First-principles data

- V₂Cs₂As₂S [No. 65]: HSE theoretical E_g 0.00 eV
- AgZn₂P₂O₈ [No. 108]: r²SCAN ρ_calc 3.76 g cm⁻³, energy relative to competing phases 41 meV atom⁻¹, cohesive energy (E_coh) 4.57 eV per atom
- Fe4Pd [I4/mmm]: r²SCAN shear modulus μ 64 GPa, Young's modulus 172 GPa
- Si₂Sb₂Te [No. 147]: r2SCAN+rVV10 ρ_calc 4.90 g cm⁻³, energy relative to competing phases 87 meV atom⁻¹, cohesive energy (E_coh) 3.50 eV per atom, Fermi-level density of states 0.15 per eV per atom
- AlNi₃Si₂ [No. 191]: r²SCAN average volume per atom 12.8 Å^3/atom
- AlGa₆Fe [No. 4]: the learned potential PET-OMATPES, at its own relaxed structure and not DFT's equilibrium volume predicted by a machine-learned interatomic potential 17.30 Å^3/atom, formation energy from a machine learning potential at its own optimized geometries 0.004 eV per atom, ΔE_MLIP vs. competing phases (all phases MLIP-relaxed) 80 meV atom⁻¹
- chlorine(V) fluoride [No. 36]: r²SCAN net spin moment 0.00 μB per atom
- TcAl₃O₆ [No. 13]: r²SCAN formation energy per atom -2.76 eV per atom
- Bi₄Ag₂PdLa₂ [No. 63]: r2SCAN+rVV10 ρ_calc 10.03 g cm⁻³, energy relative to competing phases 25 meV atom⁻¹, cohesive energy (E_coh) 3.93 eV per atom, Fermi-level density of states 0.44 per eV per atom
- Ru₃Tc [No. 25]: r²SCAN formation energy per atom -0.06 eV per atom
- Ga₂FeMnTh [No. 119]: r²SCAN ρ_calc 8.61 g cm⁻³, energy relative to competing phases 121 meV atom⁻¹, cohesive energy (E_coh) 4.24 eV per atom, Fermi-level density of states 0.60 per eV per atom
- InRhO2(OH)2 [Pm], (101) surface: r2SCAN+rVV10 (remark: may be polar) surface formation energy 1.49 J/m^2
- Cu2NiWS5 [I-42m]: r2SCAN+rVV10 formation energy per atom -0.48 eV per atom
- BeZnMgS₃ [No. 31]: r2SCAN+rVV10 ρ_calc 3.13 g cm⁻³, energy relative to competing phases 57 meV atom⁻¹, cohesive energy (E_coh) 4.02 eV per atom
- magnesium hafnate [No. 148]: r²SCAN shear modulus μ 82 GPa, Young's modulus 211 GPa
- VSnPt₂Se₆ [No. 6]: r2SCAN+rVV10 (remark: the magnetic order is undecided) net spin moment 0.13 μB per atom